{"compound": "Ti3Rh4Au", "space_group": "R-3m, rhombohedral", "system": "neutral Va(Au) defect, relative to the pure elements, supercell of 32 atoms", "method": "r²SCAN", "E_f [eV]": 1.52}
{"compound": "TaRhNiZn", "space_group": "I-4m2", "system": "(100) surface, 5.8 Å film", "method": "HISS", "calculated electronic band gap [eV]": 0.00}
{"compound": "InSnSe3", "space_group": "P-1", "system": "(001) surface, 7.2 Å film", "method": "r²SCAN", "remark": "doubtful: it includes the strain energy of another functional's geometry", "surface energy per unit area [J m-2]": 0.21}
{"compound": "RbKBrI", "space_group": "P4/mmm, tetragonal", "system": "neutral Va(Rb) defect, relative to the pure elements, supercell of 32 atoms", "method": "GGA-PBEsol", "E_f [eV]": 4.64}